Simulation summary

| Crystal | Symmetry | System | Method | Calculated band gap [eV] |
|---|---|---|---|---|
| (110) RbSb2 surface | C2/m | 8.0 Å film | HISS | 1.1 |